Simulation summary

* LaAg₂Al₂ (space group I4/mmm, no. 139): PET-MAD-S 1.6 (machine-learned potential) (remark: doubtful: it relaxed to a cell whose proportions differ from the given one's by over 8%) C44 42.93 GPa, Poisson's ratio (Voigt–Reuss–Hill average) 0.334, vL (polycrystal) 4.217 km/s, S-wave velocity of the polycrystalline material 2.104 km/s, Debye temperature ΘD from the average sound velocity 253.9 K
* Mg₄LaZn (space group P4/mmm, no. 123): MACE-MPA-0 (machine-learned potential) C44 32.21 GPa, Poisson's ratio (Voigt–Reuss–Hill average) 0.301, vL (polycrystal) 4.196 km/s, S-wave velocity of the polycrystalline material 2.240 km/s, Debye temperature ΘD from the average sound velocity 257.8 K
* Cu₂SnSb (space group R3̄m, no. 166): DFT-PBEsol C44 23.12 GPa
* Ti₂Ru₂NiCuAl₂ (space group P4̄m2, no. 115): SevenNet-l3i5 (machine-learned potential) C44 47.68 GPa, Poisson's ratio (Voigt–Reuss–Hill average) 0.428, vL (polycrystal) 5.560 km/s, S-wave velocity of the polycrystalline material 1.968 km/s, Debye temperature ΘD from the average sound velocity 278.0 K
* Ba3La2Y2O9 (space group R3): MACE-MPA-0 (machine-learned potential) C44 28.48 GPa, maximum zone-centre vibrational frequency of the computational cell 592.2 cm^-1, mixing energy relative to Ba₃Y₄O₉ and Ba₃La₄O₉ in the R3 structure -5.913 meV atom⁻¹, Poisson's ratio (Voigt–Reuss–Hill average) 0.320, vL (polycrystal) 5.070 km/s, S-wave velocity of the polycrystalline material 2.611 km/s
* VWC (space group P31m, no. 157): PET-OMAD-S (machine-learned potential) C44 172.3 GPa, Poisson's ratio (Voigt–Reuss–Hill average) 0.286, vL (polycrystal) 6.243 km/s, S-wave velocity of the polycrystalline material 3.415 km/s, Debye temperature ΘD from the average sound velocity 502.4 K
* Ag₂NiCu (space group P4/mmm, no. 123): PET-OMat-S (machine-learned potential) C44 69.34 GPa, Poisson's ratio (Voigt–Reuss–Hill average) 0.367, vL (polycrystal) 4.165 km/s, S-wave velocity of the polycrystalline material 1.910 km/s, Debye temperature ΘD from the average sound velocity 263.3 K
* Y₄CNO₂ (space group I4/mmm, no. 139): MACE-MPA-0 (machine-learned potential) C44 94.56 GPa, Poisson's ratio (Voigt–Reuss–Hill average) 0.218, vL (polycrystal) 7.003 km/s, S-wave velocity of the polycrystalline material 4.208 km/s, Debye temperature ΘD from the average sound velocity 564.0 K
* Hf₃MnP₄ (space group P3m1, no. 156): SevenNet-l3i5 (machine-learned potential) C44 97.75 GPa, Poisson's ratio (Voigt–Reuss–Hill average) 0.320, vL (polycrystal) 5.239 km/s, S-wave velocity of the polycrystalline material 2.693 km/s, Debye temperature ΘD from the average sound velocity 352.3 K
* Bi₃AsSe₃Te₃ (space group R3m, no. 160): PET-MAD-S 1.6+D3(BJ) (machine-learned potential) C44 20.20 GPa, Poisson's ratio (Voigt–Reuss–Hill average) 0.272
* Hg7S4Te3 (space group R3m): PET-OMat-S (machine-learned potential) C44 12.59 GPa, Poisson's ratio (Voigt–Reuss–Hill average) 0.341, vL (polycrystal) 2.821 km/s, S-wave velocity of the polycrystalline material 1.385 km/s, Debye temperature ΘD from the average sound velocity 147.3 K
* sodium hexafluorozirconate(IV) (Na₂ZrF₆) (space group P3̄1m, no. 162): PET-MAD-S 1.6 (machine-learned potential) C44 40.04 GPa, Poisson's ratio (Voigt–Reuss–Hill average) 0.287, vL (polycrystal) 4.870 km/s, S-wave velocity of the polycrystalline material 2.662 km/s, Debye temperature ΘD from the average sound velocity 368.8 K
* PdNiSi₄ (space group R3̄m, no. 166): PET-OMAD-S (machine-learned potential) C44 27.13 GPa, Poisson's ratio (Voigt–Reuss–Hill average) 0.414, vL (polycrystal) 5.649 km/s, S-wave velocity of the polycrystalline material 2.166 km/s, Debye temperature ΘD from the average sound velocity 300.0 K
* Cd₄N₂BrI (space group R3̄m, no. 166): DFT-PBEsol C44 12.03 GPa, Poisson's ratio (Voigt–Reuss–Hill average) 0.361, vL (polycrystal) 3.773 km/s, S-wave velocity of the polycrystalline material 1.761 km/s, Debye temperature ΘD from the average sound velocity 220.8 K
* TiAu₅ (space group P6̄2m, no. 189): DFT-PBEsol C44 33.47 GPa, direction-averaged Drude plasma frequency 4.258 eV, bare in-plane plasma frequency ωp,ab 3.933 eV, ħω_p,c 4.842 eV, direction-averaged ρλ 12.60 10⁻¹⁶ Ω m², ρλ perpendicular to the c-axis 16.55 10⁻¹⁶ Ω m²
* Hg₄Zn₂S₃Se₃ (space group P3m1, no. 156): Stillinger-Weber (force field) C44 22.78 GPa, Poisson's ratio (Voigt–Reuss–Hill average) 0.332, vL (polycrystal) 3.772 km/s, S-wave velocity of the polycrystalline material 1.890 km/s, Debye temperature ΘD from the average sound velocity 216.6 K
* CaZnIn (space group I4/mmm): PET-OMat-S (machine-learned potential) C44 16.69 GPa, Poisson's ratio (Voigt–Reuss–Hill average) 0.297, vL (polycrystal) 3.475 km/s, S-wave velocity of the polycrystalline material 1.869 km/s, Debye temperature ΘD from the average sound velocity 210.1 K
* TiV₅Sb₂ (space group P4̄m2, no. 115): MACE-MPA-0 (machine-learned potential) C44 49.77 GPa, Poisson's ratio (Voigt–Reuss–Hill average) 0.314, vL (polycrystal) 5.742 km/s, S-wave velocity of the polycrystalline material 2.992 km/s, Debye temperature ΘD from the average sound velocity 399.4 K
* ScIrSn (space group F4̄3m, no. 216): DFT-PBEsol C44 33.24 GPa, Poisson's ratio (Voigt–Reuss–Hill average) 0.364, vL (polycrystal) 4.360 km/s, S-wave velocity of the polycrystalline material 2.015 km/s, Debye temperature ΘD from the average sound velocity 245.4 K
* Pb₄SSe₂Te (space group P4/mmm, no. 123): DFT-PBEsol C44 15.92 GPa, Poisson's ratio (Voigt–Reuss–Hill average) 0.266, vL (polycrystal) 3.321 km/s, S-wave velocity of the polycrystalline material 1.876 km/s, Debye temperature ΘD from the average sound velocity 202.0 K
* RbLaSe₂ (space group R3̄m, no. 166): PET-OMAD-S (machine-learned potential) C44 20.40 GPa, Poisson's ratio (Voigt–Reuss–Hill average) 0.283, vL (polycrystal) 3.449 km/s, S-wave velocity of the polycrystalline material 1.896 km/s, Debye temperature ΘD from the average sound velocity 195.9 K
* MoSn2S6 (space group R-3): rVV10 C44 12.53 GPa, Poisson's ratio (Voigt–Reuss–Hill average) 0.262
* Nb₅Cu (space group P4/mmm, no. 123): PET-OMat-S (machine-learned potential) C44 18.57 GPa, Poisson's ratio (Voigt–Reuss–Hill average) 0.415, vL (polycrystal) 4.984 km/s, S-wave velocity of the polycrystalline material 1.901 km/s, Debye temperature ΘD from the average sound velocity 248.0 K
* KY2FeO6 (space group R-3): DFT-r2SCAN C44 34.21 GPa, maximum site-projected spin moment 2.433 μ_B, Poisson's ratio (Voigt–Reuss–Hill average) 0.252, vL (polycrystal) 5.397 km/s, S-wave velocity of the polycrystalline material 3.106 km/s, Debye temperature ΘD from the average sound velocity 427.2 K